Sn at the (10-12)[1-210] symmetric tilt grain boundary in hcp Ru, one solute atom per 0.69 nm² by DFT-PBEsol (remark: the same calculation in r2SCAN missed its lab check) => segregation energy from a substitutional site in bulk Ru (negative if bound) (most stable site) -0.55 eV